Calculated properties

formula  space group  case  theory  remark  result
monoclinic HfO2  P21/c  F on O's site next to N on O's site, in its lowest form at each charge  HSE  the pair may not be bound; not checked against measurements  relaxation volume for q = +3, E<sub>F</sub> at the VBM 4.5 Å³; relaxation volume in charge state +3 with the Fermi level at the conduction band minimum 4.7 Å³
gaseous GeBr3⁻  -  singlet, anion of: tribromogermyl radical  ωB97X-D3(BJ)  -  zero point energy (ZPE) 0.061 eV
palladium film strained to the in-plane lattice constant of bare ZrN(100)  -  θ = 1 ML  r2SCAN+rVV10  -  work function (WF) 4.79 eV; nearest-neighbour distance between first-layer atoms and substrate N atoms 2.12 Å; QTAIM (Bader) charge per atom of the first layer -0.35 e; size of the outermost atomic layer's Hirshfeld spin moment, per atom 0.00 Bohr magnetons; d-band center of the top layer relative to the Fermi level -2.32 eV
asymmetric 48.6° grain boundary (2 -5 0)/(-14 -1 8) (Σ87) in CsCl-type RuAl  -  -  r²SCAN  not checked against measurements  grain boundary energy (γ<sub>gb</sub>) 1.85 J m-2
H<sub>2</sub>S on GaN(0001), top Ga atoms three-quarters OH-terminated and one-quarter H<sub>2</sub>O-terminated  -  associative (non-dissociative) adsorption at 0.95 nm⁻²  r2SCAN+rVV10  the slab has an unscreened polarization field; the surface is metastable, as it has a lower form  Bader charge on the adsorbate (net, positive for electron loss) 0.02 e; VL shift upon adsorption 0.37 eV
stack of amorphous Al2O3 on ZnO(11-20)  -  IF2  HISS  one small model of the interface; the same calculation in HSE06 missed its lab check  ΔE<sub>v</sub> (ZnO VBM − a-Al<sub>2</sub>O<sub>3</sub> VBM) 0.70 eV; conduction band step going from ZnO up to amorphous Al<sub>2</sub>O<sub>3</sub> 2.37 eV
HNMe2 adsorbed on hydroxylated wurtzite ZnO(0001), with 5.6 bridging OH per nm²  -  associative (non-dissociative) adsorption at 0.92 nm⁻²  HSE06-D3//r2SCAN+rVV10  not checked against measurements; the slab has an unscreened polarization field; a bond of the surface opens  adsorption energy, defined as E(adsorbate/surface) − E(surface) − E(free adsorbate) -1.09 eV
β-SiC  -  point defect Mg<sub>C</sub>, 1E20 defects/cm3 of charge +4, Mg shifted off its lattice site (interstitial-like, adjacent vacancy), no phonon scattering by carriers, single-mode RTA, 300 K  r2SCAN + T-matrix and Boltzmann transport  this method missed its lab check on dopants that give free carriers; the defect's scattering is probably a little low; may not be converged in the phonon mesh  phonon frequency at 50% cumulative lattice thermal conductivity 1.9 THz; Λ<sub>ph</sub> at 50% cumulative κ<sub>ph</sub> 3800 nm
α-cristobalite SiO<sub>2</sub>(101) with 4.9 Q³ silanols/nm²  -  O atom (in C6H19AlHfN3O2; bonded to H and Al; accepting an H bond from O) of the adsorbed product of the step Al-O-H* + Hf(NMe2)4 → Al-O-Hf(NMe2)3* + HNMe2 (earlier: AlMe3 monomer binds at O-H and loses Me as CH4, then H2O replaces the grafted group's Me with OH, releasing CH4 (twice)), adsorbate coverage of 0.61 per nm²  r2SCAN ΔSCF on r2SCAN+rVV10 geometries  not checked against measurements; the product may have lower forms  O 1s core-level shift with respect to O bound to 2 H atoms in gaseous H<sub>2</sub>O -1.97 eV; O 1s initial-state shift vs. O bound to 2 H in H<sub>2</sub>O(g) 0.04 eV; final-state term of ΔBE(O 1s) vs. gas-phase H<sub>2</sub>O (reference O bonded to 2 H) -2.01 eV
gas-phase dissociative electron attachment e⁻ + GaH(NMe2) → Ga(NMe2) + H⁻  -  -  PBE0-D3(BJ)//ωB97X-D3(BJ)  not checked against measurements  thermodynamic threshold energy at 0 K 0.72 eV
gas-phase reaction CH3NHCN → CH3NCN + H  -  -  CCSD(T)//PBE0-D3(BJ)  not checked against measurements  ΔH<sub>r</sub>(T = 298 K) 382.9 kJ mol⁻¹
TaPd<sub>2</sub>  Immm, #71  -  r2SCAN + SOC  not checked against measurements  ρλ along the a axis at constant λ 7.29 ×10⁻¹⁶ Ω m²; ρ₀λ product along b (constant mean free path approximation) 8.13 ×10⁻¹⁶ Ω m²; ρλ along the c axis at constant λ 20.5 ×10⁻¹⁶ Ω m²; product of bulk resistivity and electron mean free path, averaged over current directions, with constant mean free path 9.72 ×10⁻¹⁶ Ω m²